Computed values

When Hg2CdSeTe2 (Imm2) is calculated with r²SCAN (remark: doubtful: it includes the strain energy of another functional's geometry), the E_form is -0.34 eV atom⁻¹.